First-principles data

| Compound | Case | Functional | Remark | Result |
|---|---|---|---|---|
| clean m-HfO2(001) | Cl atom (bonded to B) of intact adsorbed BCl3, coverage = 0.95/nm2 | r2SCAN ΔSCF on r2SCAN+rVV10 geometries | not checked against measurements; the surface is metastable, as it has a lower form; at best metastable, as a reacted form is lower; a bond of the surface opens | Cl 2p3/2 binding energy minus that of Cl bonded to B in gaseous BCl3 -1.92 eV; initial-state contribution to the chlorine 2p3/2 chemical shift from chlorine bonded to boron in BCl3 vapour -0.74 eV; final-state contribution to the Cl 2p3/2 core-level shift relative to Cl bonded to B in gas-phase BCl3 -1.18 eV |
| W(110) (clean surface) | Cl atom (bonded to Si) of intact adsorbed SiH2Cl2, coverage = 0.88/nm2 | PBEsol ΔSCF on r2SCAN+rVV10 geometries | not checked against measurements; at best metastable, as a reacted form is lower | BE(Cl 2p3/2) + Φ(adsorbate-free surface) − BE(Cl 2p3/2, Cl bonded to Si in SiH2Cl2 gas) -2.44 eV |
| OH-terminated α-cristobalite SiO2(101) bearing 4.9 single Si–OH groups per square nanometer | Cl atom (in BCl; bonded to B; accepting an H bond from O) of the adsorbed product of the step O-H* + O-BCl2* → (O)2BCl* + HCl (earlier: BCl3 binds at O-H and loses Cl as HCl), coverage = 0.61/nm2 | PBEsol ΔSCF on r2SCAN+rVV10 geometries | not checked against measurements; the product may have lower forms | Cl 2p3/2 binding energy minus that of Cl bonded to B in gaseous BCl3 -1.02 eV |
| amorphous Al2O3 with 7.2 F atoms/nm² | Cl atom (bonded to Cl, and to Al of the surface) of intact adsorbed Cl2, coverage = 0.90/nm2 | r2SCAN ΔSCF on r2SCAN+rVV10 geometries | not checked against measurements; one small patch, and a learned potential made the glass; the surface is metastable, as it has a lower form; less sure, as electrons probably drifted into a level that the hole pulls down | Cl 2p3/2 binding energy shift relative to Cl bonded to Cl in gas-phase Cl2 -0.06 eV; ΔBE_final-state(Cl 2p3/2) relative to Cl bonded to Cl in Cl2(g) -1.56 eV |